r2SCAN+rVV10 run on freestanding (100)-oriented monoclinic ZrO₂ (P21/c) thin film with a thickness of 6 cation layers, each face with 2 extra O in peroxide form per 28 Å² surface cell (remark: the same calculation in HSE06 missed its lab check; the k-mesh can miss a band edge) finished: ionisation energy (from the bulk band edge, mean of both faces) = 9.12 eV